Q: What does DFT-PBEsol give for a (11-20) slab of CaLa2P in R-3m (thickness t = 4.0 Å)?
A: The work function is 2.7 eV.

Q: What does HSE06+D3 give for InClBr2 in C2?
A: The mean spacing of the layers is 6.444 Å.

Task: estimate the DFT-HSE06 result for a (100) slab of YMn4Si2 in Cmmm (thickness t = 9.6 Å).
Answer: work function 4.5 eV

Task: estimate the DFT-PBEsol result for a silicon substitutional on germanium (site 2 of 5) in Sn2Ge5 in P-1 (substitution level 1/20).
Answer: substitution energy 0.1 eV

Q: What does DFT (LDA) give for an oxygen substitutional on fluorine (site 1 of 6) in PdAgF6 in P-1 (substitution level 1/36) (remark: doubtful: the average over energy may be far from the value at the Fermi level itself, and can even change the other way)?
A: The density of states within about 0.4 eV of the Fermi level is 0.582 states/eV per atom.

Q: What does DFT-r2SCAN give for neutral antisite copper on the phosphorus sublattice (10-fold site) in Cs3RbCu2P2 in Pm (supercell size: 32 atoms, reference: pure elements)?
A: The formation energy is 3.7 eV.

Task: estimate the r2SCAN+rVV10 result for a (11-20) slab of NiAs-type cobalt monoantimonide in P63/mmc (thickness t = 3.8 Å).
Answer: density of states within about 0.4 eV of the Fermi level 0.808 states/eV per atom, spin polarisation near the Fermi level -44.05 % and largest spin moment on one atom 0.961 μB

Q: What does HISS give for BaScCuSe3 in P21/m?
A: The calculated widest gap near the Fermi level is 1.632 eV and the calculated gap between filled and empty levels is 1.632 eV.

Q: What does MACE-MPA-0 (machine-learned potential) give for a neutral As vacancy in SrPd2SiAs in I4mm (25-atom cell, from the pure elements)?
A: The formation energy is 1.8 eV.

Q: What does TASK give for a neutral H interstitial in O3-NaTiS2 in R-3m (28-atom cell)?
A: The density of states within about 0.4 eV of the Fermi level is 0.491 states/eV per atom.

Q: What does MACE-MPA-0 (machine-learned potential) give for a ruthenium substitutional on rhodium (site 2 of 2) in HfNbRh6 in P-6m2 (substitution level 1/18)?
A: The substitution energy is 0.6 eV.

Task: estimate the DFT-PBEsol result for a neutral Sc vacancy in ScNi4Ga in Cmmm (36-atom cell).
Answer: density of states within about 0.4 eV of the Fermi level 0.797 states/eV per atom